First-principles data

RPBE ΔSCF on r2SCAN+rVV10 geometries run on clean W(110), I atom (bonded to Hf, and to W of the surface; one of 2 alike) of intact adsorbed HfI4, coverage 0.88 per nm² (remark: not checked against measurements; partly dissociated, with a bond stretched by over 18%) finished: I 3d5/2 BE shift (after adding the work function of the surface without adsorbates, reference: I attached to Hf in HfI4 vapor) = -1.53 eV